Simulation summary

When the (0 0 1) surface of thallium(I) astatide [No. 225] (film thickness 14.0 Å) is calculated with DFT (PBEsol), the surface energy is 0.1 J/m².
When MgSc3In2 [P4/mmm] is calculated with DFT (PBEsol), the lowest optical phonon at the zone centre (negative if imaginary) is 81.38 cm⁻¹.
When the (100) surface of TiAg4 [I4/m] (9.6 Å film) is calculated with r²SCAN+SOC, the density of states within about 0.2 eV of the Fermi level is 0.705 states/eV per atom.
We ran r2SCAN meta-GGA on a (010) film of Mg2NiGa3 (approximately 8 Å thick, indexed in the ordered unit cell, with Li on the outermost Mg sites) (remark: doubtful) and found that its density of states within about 0.2 eV of the Fermi level is 0.344 states/eV per atom.